First-principles data

crystal, symmetry, system, functional, remark, surface formation energy [J/m²]
MgZnGa, P-6m2, "(11-20) surface, 6.5 Å film", HSEsol, doubtful: it includes the strain energy of another functional's geometry, 0.93